Calculated properties

a calculation of effective masses (r2SCAN on HSE06+D3's structure, without spin-orbit coupling) run on BeTe (space group F-43m) finished: magnitude of the exchange splitting of the valence band edge = 0.00 eV